DFT results

| formula | space group | system | method | remark | result |
|---|---|---|---|---|---|
| cubic CdKF<sub>3</sub> | Pm-3m, cubic | - | r2SCAN | doubtful | directional harmonic mean hole mass ⟨1/m<sub>h</sub>*⟩⁻¹ 1.018 m_0 |
| NbHf<sub>3</sub>O<sub>8</sub> | Cmmm, orthorhombic | -1% [001] uniaxial strain | r2SCAN | - | mean atomic volume 10.6 Å³/atom |